Simulation summary

Compound & Symmetry & Theory & Remark & Net moment [μB per atom] \\
\hline
Na$_{2}$Co$_{3}$S$_{6}$ & #162 & PBE & - & 0.1 \\
HeAl2F6 & Fd-3m & r2SCAN & - & 0.0 \\
TlZrF6 & R-3 & r2SCAN & - & 0.0 \\
PdZn$_{2}$ & #62 & r2SCAN & - & 0.0 \\
Pu$_{3}$Rh$_{9}$Pb$_{2}$B$_{4}$ & #191 & PBE & - & 0.9 \\
Lu$_{6}$Ni$_{2}$Pd & #71 & r2SCAN & - & 0.0 \\
Gd$_{2}$Te$_{3}$ & #148 & r2SCAN+rVV10 & - & 1.4 \\
Fe2CoAl2 & I4/mmm & r2SCAN & - & 0.9 \\
CeBC$_{8}$ & #12 & PBE & - & 0.0 \\
YCoH$_{3}$ & #63 & PBE & - & 0.0 \\
Ag$_{2}$WTcO$_{6}$ & #14 & r2SCAN+U & - & 0.0 \\
ErRhGe & #62 & r2SCAN & 4f moments left out & 0.0 \\
Ba$_{2}$V$_{3}$O$_{9}$ & #4 & r2SCAN+rVV10 & - & 0.0 \\
ramsdellite TiO$_{2}$ & - & HSE06 & - & 0.0 \\
2H-MoSe$_{2}$ & - & r2SCAN+rVV10 & - & 0.0 \\
La$_{2}$SnS$_{5}$ & #55 & PBE & - & 0.0 \\
Cs$_{2}$LuAlO$_{4}$ & #82 & HSE06 & - & 0.0 \\
Mg(OH)2 & Fdd2 & vdW-DF-cx & - & 0.0 \\
LiYZnBi$_{2}$ & #156 & r2SCAN & - & 0.0 \\
BaSbO$_{2}$Cl & #63 & r2SCAN & - & 0.0 \\
defect chalcopyrite ZnIn$_{2}$Se$_{4}$ & - & r2SCANh & - & 0.0 \\
Au$_{2}$InGa$_{2}$ & #194 & r2SCAN & - & 0.0 \\
TlCl & P-3m1 & HSE06+D3 & - & 0.0 \\
MgZrRu$_{6}$B & #216 & r2SCAN & - & 0.2 \\